stannite Cu2CdSiTe4 in I-42m, interstitial H, in the growth that favours it most | r2SCAN+rVV10 with HSE06 band edges | formation energy with the Fermi level at midgap: 1.54 eV
beta-gallia in #12, Ca incorporated on the Ga sublattice adjacent to a missing Ga atom | DFT-r2SCAN (remark: Ca_Ga–v_Ga(-4) may not be converged; Ca_Ga–v_Ga can rearrange into a lower defect; v_Ga can rearrange into a lower defect) | binding energy E_b (positive means attraction) for (Ca_Ga–v_Ga)⁴⁻ from Ca_Ga⁻ + v_Ga³⁻: -0.59 eV
La2SiO5 (lanthanum monosilicate) in #14, (102) face, 2 O termination above O, from the bulk band edges | DFT-r2SCAN | E_vac − E_CBM: 1.30 eV
ZnO (zinc monoxide), Li incorporated on the Zn sublattice adjacent to Sn incorporated on the Zn sublattice | PBE0 (remark: Li_Zn probably holds its hole too weakly here) | binding energy E_b (positive means attraction) for (Li_Zn–Sn_Zn)⁺ from Li_Zn⁻ + Sn_Zn²⁺: 1.11 eV
PrPd2Si2 in I4/mmm, (103) surface, ending in Pd over Si | DFT-r2SCAN | shift of the outer Pd atoms toward the vacuum, relative to the slab midplane: -0.28 Å
VRh(010) surface in #65, Rh termination above 2 V | DFT-r2SCAN | shift of the outer Rh atoms toward the vacuum, relative to the slab midplane: -0.15 Å
AgCd2GaSe4 in #121, missing Cd atom, in the growth regime where the defect forms most readily | r2SCAN+rVV10 with HSE06 band edges (remark: further charges may be stable) | formation energy with the Fermi level at midgap: 1.27 eV
BaMg2Si2O7(11-2) surface in #15, Ba (out of BaO) termination above Ba, O (out of BaO) and 4 O | DFT-r2SCAN | shift of the outer Ba atoms toward the vacuum, relative to the slab midplane: -0.33 Å